DFT results

ScZr₂PdCu₂Al₃ [Amm2] by SOGGA -> density of states within about 0.4 eV of the Fermi energy 0.668 states/eV per atom
Hf2TiSe6, sheet by optB86b-vdW -> calculated widest band gap in the vicinity of the Fermi level 0.229 eV, calculated E_gap (HOMO-LUMO) 0.229 eV
ordered GaTe₀.₃₇₅Se₀.₅S₀.₁₂₅ [P1], bismuth-for-tellurium substitution (site 1 of 3), substituted fraction x = 1/6 by SevenNet-l3i5+D3(BJ) (machine-learned potential) -> substitutional energy 1.27 eV
TiGa₂F₈ (010) surface [C2/m], 6.9 Å thick film by HISS+SOC -> E_vac − E_CBM 3.71 eV
Ag₄Cu₃Pd₃ [Cmmm] by EAM (force field) -> volume 14.9 Å3/atom
Y₃CuSiS₇ [P6₃], selenium-for-sulfur substitution (site 1 of 3), substituted fraction x = 1/28 by r2SCAN -> substitutional energy 0.51 eV
La2H5 [I41/amd], neutral C interstitial, 28-atom cell by r2SCAN -> largest atomic shift in the host crystal 0.283 angstrom
SrTeO4 [P2/c] by TASK -> calculated bandgap energy 3.46 eV
AlGeO₃ (10-10) surface [P-31m], 12.6 Å thick film by MS-PBEl (remark: doubtful: it includes the strain energy of another functional's geometry) -> specific surface energy 1.25 J/m²
Mg₂GeSi₂O₈ (001) surface [C2/m], 7.6 Å thick film by HSE06 -> calculated bandgap energy 4.04 eV
ordered FeSi₁.₂₅Ge₀.₇₅ [C2] by SCAN -> formation enthalpy 0.00 eV/atom
Ti₂GaN (11-20) surface [R3m], 7.4 Å thick film by PET-OMat-S (machine-learned potential) -> specific surface energy 2.06 J/m²
Hg₃S₂Se (010) surface [Cc], 6.3 Å thick film by vdW-DF2 -> calculated bandgap energy 1.15 eV
Ti₆N₂O (10-10) surface [P-31m], 13.4 Å thick film by HISS -> calculated bandgap energy 0.00 eV
Pt₇Cu₄ [P-1], neutral platinum vacancy (site 2 of 4), calculated in a cell of 33 atoms by r2SCAN -> avg. 1NN radial relaxation around the defect (+ outward, − inward) -0.049 angstrom, largest atomic shift in the host crystal 0.078 angstrom
CsScCdBr6 [P312], (11-20) surface, 10.5 Å film by HISS -> calculated E_g^dir 4.794 eV
Heusler Co₂MnGa [Fm-3m], ruthenium-for-gallium substitution, substituted fraction x = 1/8 by r2SCAN -> density of states within about 0.4 eV of the Fermi energy 0.764 states/eV per atom, DOS spin polarization near E_F 5.58 %, net magnetic moment of the simulation cell (spin only) 40.06 Bohr magnetons, maximum local spin moment 3.141 Bohr magnetons
LaY₂RhPd₂Sn₃ (010) surface [Amm2], 6.5 Å thick film by AM05 -> calculated bandgap energy 0.00 eV
Na₃VO₃S [R3c], nitrogen-for-sulfur substitution, substituted fraction x = 1/4 by r2SCAN (remark: doubtful: two programs disagree under PBEsol) -> substitutional energy 3.84 eV
Mg3Sc2Co2 [P2/m] by optB88-vdW -> calculated bandgap energy 0.00 eV
Mg₃YZn₃ (0001) surface [P6₃/m], 4.5 Å thick film by LDA -> work function 4.06 eV
TiRh₃, (111)-oriented film, about 13 Å thick, with zinc in place of the outermost rhodium by r2SCAN -> density of states within about 0.2 eV of the Fermi energy 0.608 states/eV per atom
Cr3N [P312], neutral He interstitial, 24-atom cell by PBEsol -> density of states within about 0.4 eV of the Fermi energy 0.855 states/eV per atom
ordered Cd₀.₇₅Zn₀.₂₅O [Pmn2₁], gold-for-zinc substitution, substituted fraction x = 1/4 by PBEsol -> substitutional energy 4.27 eV